Calculated properties

[rev-vdW-DF2] CH3OH adsorbed on the (10-15) face of ruthenium with an existing adlayer of 1.8 acac/nm², 1.69 nm² cell, acac: acetylacetonate: nearest surface Ru distance from adsorbate O = 2.20 Å, C–H bond length in the adsorbate = 1.10 Å, C–O bond length in the adsorbate = 1.45 Å, O–H bond length in the adsorbate = 0.99 Å